{"formula": "4H-SiC", "sg": "P6₃mc, #186", "case": "C–S defect pair (Cᵢ–S_C), on the hexagonal site of C, net spin 0 μB at charge +2 and 1 μB at charge +1", "xc": "DD-r2SCAN", "remark": "it has rearranged away from the named sites; the pair isn't bound at some charges; such values missed their lab check", "photon energy of vertical emission on electron capture at charge +2, if radiative [eV]": 1.61, "E_opt (vertical), electron photoionization to the conduction band from charge +1 [eV]": 3.15, "vertical photoluminescence energy for hole capture at charge +1 [eV]": 0.35, "optical ionization energy (vertical) for hole detrapping from charge +2 [eV]": 1.89}
{"formula": "HfO2/SiO2 on Si(001)", "case": "added P atom (bonded to 1 O at 1.63 Å and 2 Si at 2.31 Å; 0.4 Å into the Si from the Si/SiO2 interface at the channel's lower face) at a Si dangling bond (backed by two Si and one O) with P in place of the Si (charge 0; 0.4 Å into the Si from the Si/SiO2 interface at the channel's lower face) in a stack", "xc": "HSE06 ΔSCF", "remark": "atoms' shifts narrowly missed their lab check; one small model of the interface", "P 2p3/2 BE (vs. Si VBM, calibrated to one measured peak) [eV]": 129.60}
{"formula": "cubic Zn₄SeS₃", "sg": "P4̄3m, #215", "case": "interstitial Mg (Mgᵢ), an ordered alloy", "xc": "r2SCAN with HSE06 band edges", "remark": "a lower state may be missing; the guest may have taken a host atom's site; such peaks were too low in GaN", "photoluminescence peak energy for radiative recombination of a valence-band hole with the defect in charge state 0 [eV]": 1.92}
{"formula": "surface step Co(CO)₄(ads) → Co(CO)₃(ads) + CO(ads) on Al/Co-terminated CoAl(110) with a preadsorbed CO coverage of 4.4 nm⁻²", "case": "0.91 nm² cell", "xc": "harmonic transition-state theory on r2SCAN+rVV10//rev-vdW-DF2", "remark": "the same calculation in rev-vdW-DF2 missed its lab check on clean surfaces' barriers; no saddle, as the path falls straight to the products; the slab's lower magnetic state isn't used; may be too fast, as any rise to the separated fragments isn't counted", "log10 of the reactive sticking coefficient at 300 °C, neglecting site blocking by the layer": 0.0}
{"formula": "Pt surface vacancy of Si-terminated Pt₂Si(110) in the I4/mmm structure", "case": "ideal cut, lowest-energy termination", "xc": "r2SCAN + transition-state theory with r2SCAN vibrations", "remark": "this method missed its lab check on pure metals' adatoms", "log10 of the defect diffusion coefficient along [1̄10] in cm²/s at 300 °C": -10.5, "base-10 logarithm of the surface mass-transport coefficient δD in cm³ s⁻¹ in the [1̄10] direction at 100 °C, stoichiometric material": -29.1, "base-10 logarithm of the surface mass-transport coefficient δD in cm³ s⁻¹ in the [1̄10] direction at 300 °C, stoichiometric material": -22.5, "base-10 logarithm of the surface mass-transport coefficient δD in cm³ s⁻¹ in the [1̄10] direction at 400 °C, stoichiometric material": -20.7}
{"formula": "ZrO₂:Y,H (antipolar Pbca, Y = 6.25% of cations, H = 3.12% of anions)", "case": "stress-free, one quasi-random Zr30Y2O62H2 cell", "xc": "r2SCAN+rVV10", "Y effective coordination number": 6.9, "mean Y bond length [Å]": 2.256, "Zr effective coordination number": 6.8, "mean Zr bond length [Å]": 2.148, "O effective coordination number": 3.4, "mean O bond length [Å]": 2.150}
{"formula": "protolytic elimination of HCl from TaH₂Cl₃ + H₂ to form TaH₃Cl₂ in the gas phase", "xc": "CCSD(T)//ωB97X-D3(BJ)", "remark": "the same calculation in ωB97M-V missed its lab check on transition metals' reaction enthalpies", "ΔrH(298 K) [kJ mol⁻¹]": 134.3}
{"formula": "C_Ti in TiSi(210) (Si/Ti-terminated, site depth 0.8 Å)", "case": "axes b < c < a, C relaxes off the site", "xc": "rev-vdW-DF2", "remark": "this method missed its lab check on pure metals; run without spin, though it may be magnetic; metastable, as the impurity lies lower away from the site", "substitutional defect formation energy (μ_C from gaseous CH₄ minus 2 H₂, μ_Ti from bulk solid Ti) [eV]": 4.91, "segregation energy relative to the equivalent site 5.1 Å below the surface (negative if this site is favored) [eV]": -0.56}
{"formula": "bilayer with HfSe₂ below and ZrSSe above, AbC AcB stacking, ZrSSe layered Se-Zr-S from the bottom", "case": "sites lettered from the bottom, anions in capitals, strained to a common lattice", "xc": "LDA", "remark": "not checked against measurements; rough, as the gap is nearly or fully closed", "interlayer separation measured between the facing planes of atoms [Å]": 2.950, "electrostatic potential of the top vacuum region relative to the bottom one [mV]": 121.3, "frequency of the shearing vibration between rigid layers [cm-1]": 14.1, "interlayer breathing frequency ωLB in the rigid-layer model [cm-1]": 33.9}
{"formula": "theta-Al2O3", "sg": "C2/m", "case": "Hf on Al's site next to Si on Al's site, charge -1, spin 1/2, on the Al site with 4 O at a mean 1.77 Å and the Al site with 6 O at a mean 1.93 Å, about Cs symmetry, nucleus: O with 2 Al at 1.76 to 1.78 Å and 1 Hf at 2.04 Å, 2.04 Å from the atom with the most spin, mean of 2 alike", "xc": "HSE06", "¹⁷O isotropic hyperfine coupling constant [MHz]": -29.4, "A_dip(¹⁷O) (A∥ = A_iso + 2A_dip) [MHz]": -7.64, "¹⁷O quadrupolar coupling constant CQ [MHz]": -1.79, "η": 0.70, "Voronoi spin population of the atom [electrons]": 0.067, "atomic s spin population ρs (PAW sphere) [electrons]": 0.003}
{"formula": "reaction H₂* + Br* → HBr* + H* on Si-terminated Mo₅Si₃(110)", "xc": "optB88-vdW//rev-vdW-DF2", "remark": "not checked against measurements", "reaction energy E_rxn, non-interacting separate adsorbates [eV]": 1.05}
{"formula": "hexagonal GaN", "case": "In–Fe defect pair (In_Ga–Fe_Ga), charge 0, spin 5/2, about Cs symmetry, nucleus: Ga with 4 N at 1.93 to 1.96 Å, 3.22 Å from the atom with the most spin, mean of 2 alike", "xc": "PBEsol on HSE06 geometries", "nuclear quadrupole coupling constant (NQCC) of gallium-69 [MHz]": -4.03, "Voronoi spin population of the atom [electrons]": 0.015}
{"formula": "clean (0001) surface of β-Si₃N₄", "case": "surface N atom (bonded to 2 Si, and to Hf of the adsorbate; 0.2 Å below the adsorbate-free surface's top heavy atom; one of 3 alike) beside intact adsorbed HfCp(NMe2)3, coverage 0.67 per nm²", "xc": "PBEsol ΔSCF on r2SCAN+rVV10 geometries", "remark": "its lab check passed, but had no case like this; the surface is metastable, as it has a lower form; partly dissociated, with a bond stretched by over 18%; at best metastable, as a reacted form is lower", "N 1s binding energy (referenced to the vacuum level of the adsorbate-free surface, calibrated to one measured line) [eV]": 402.16, "N 1s core-level shift with respect to the substrate line [eV]": -0.66}
{"formula": "In₂O₃ (amorphous)", "case": "In atom (bonded to 5 O; 3.40 Å from the defect) at interstitial H (charge -1; as a hydroxyl; nearest metals In at 2.5 Å, In at 2.6 Å, In at 2.8 Å, In at 2.8 Å and In at 3.0 Å)", "xc": "HSE06 on r2SCAN geometries", "remark": "such values missed their lab check, which had only other elements; a learned potential made the glass; it may ionize in a larger cell; metals trap two of the electrons, and in HSE06 such forms are almost never as stable as charge +1; includes a lasting rearrangement of the glass", "C_Q (e²qQ/h) of ¹¹⁵In [MHz]": 152}
{"formula": "α-quartz SiO2", "sg": "P3221", "case": "C on O's site next to F on O's site, net spin 0 μB at charge +1 and 1 μB at charge 0", "xc": "DD-r2SCAN", "remark": "such values missed their lab check", "reorganization energy in charge state +1, from the optimized geometry of charge state 0 [eV]": 1.23, "Huang–Rhys factor on the q = +1 potential energy surface, starting from the q = 0 structure": 27, "effective vibrational quantum ħΩ at charge +1 along the generalized coordinate Q between charge states +1 and 0 [meV]": 38, "reorganization energy in charge state 0, from the optimized geometry of charge state +1 [eV]": 1.37, "Huang–Rhys factor on the q = 0 potential energy surface, starting from the q = +1 structure": 27, "effective vibrational quantum ħΩ at charge 0 along the generalized coordinate Q between charge states +1 and 0 [meV]": 42}
{"formula": "the gas-phase dissociation Mo(acac)3 → Mo(acac)2 + acac", "case": "acac: acetylacetonato", "xc": "PBE0-D3(BJ)//ωB97X-D3(BJ)", "remark": "not checked against measurements", "D_0 [eV]": 3.96}